First-principles data

DFT (r2SCAN) gives Nb3W2Mo4 in P-3m1 a reflectance (450 nm) of 59 %, a reflectance (550 nm) of 57 %, a reflectance (633 nm) of 61 % and a reflectance (650 nm) of 61 %. DFT (r2SCAN) gives U2PtCu3Si4 in P-4m2 a states at Fermi level with spin-orbit coupling of 0.45 per eV per atom. DFT (r2SCAN) gives Sr3TiO5 in I4/mcm a mean Bader charge (Sr) of 1.59 e, a mean Bader charge (Ti) of 2.13 e and a mean Bader charge (O) of -1.38 e. DFT (r2SCAN) predicts that WFe22B6 in F-43m has a field gradient Vzz (W) of 0.00 ×10²¹ V/m², a field gradient Vzz (B) of 0.38 ×10²¹ V/m², a field gradient's asymmetry (B) of 0.16, a quadrupole coupling size (B) of 0.376 MHz and a highest NQR line (B) of 0.189 MHz. DFT (r2SCAN) gives La2NiRh3 in R-3m an absorption of a small sphere in water (400 to 700 nm) of 12 μm²/μm³ and an absorption of a small sphere in water (700 to 1350 nm) of 3.5 μm²/μm³. r²SCAN+rVV10 gives C14H15FO3S in P-1 an electron mass (at 8° from the normal to the ac plane) of 9.8 m_e and an electron mass (at 8° from a) of 40 m_e. DFT (r2SCAN) gives Pd7Ga3 in C2/m an electrons per atom (filled shells, Pd 4d) of 9.3, a band centre from the Fermi level (filled shells, Pd 4d) of -3.02 eV, an electrons per atom (filled shells, Ga 4s) of 1.2, a band centre from the Fermi level (filled shells, Ga 4s) of -6.99 eV, an electrons per atom (filled shells, Ga 4p) of 2.0 and a band centre from the Fermi level (filled shells, Ga 4p) of -3.99 eV. r²SCAN+rVV10 predicts that C26H10F2N4Se2 in P-1 has a bulk over shear modulus of 1.81, a longitudinal sound speed of 3.54 km/s, a transverse sound speed of 2.00 km/s, a mean sound speed of 2.22 km/s, a Debye temperature of 297 K and a minimum lattice thermal conductivity of 0.84 W/(m K). DFT (r2SCAN) gives BaSr2MgSi2O8 in P-3m1 a quadrupole coupling size (Sr) of 27.6 MHz, a highest NQR line (Sr) of 4.60 MHz, a field gradient Vzz (Mg) of -0.185 ×10²¹ V/m², a field gradient's asymmetry (Mg) of 0.00, a quadrupole coupling size (Mg) of 0.892 MHz and a highest NQR line (Mg) of 0.267 MHz. DFT (r2SCAN) gives AgPuO3 in Pnma an electron mass (along b) of 2.9 m_e, an electron mass (along c) of 4.3 m_e and an electron mass (along a) of 5.4 m_e. DFT (r2SCAN) predicts that Zn3Sn in P-1 has a mean Bader basin volume (Zn) of 16.1 Å³ and a mean Bader basin volume (Sn) of 25.0 Å³. DFT (r2SCAN) gives LaPdAl2 in Cmcm an energy of formation of -0.78 eV per atom.